| Formula | Space group | Method | Remark | Energy of mixing ΔE_mix (reference states: GeAsSe and SnAsSe, both in space group Pnna) [meV/atom] |
|---|---|---|---|---|
| SnGe₇As₈Se₈ | P2, monoclinic | HSE06+D3(BJ) | doubtful: it includes the strain energy of another functional's geometry | 3.704 |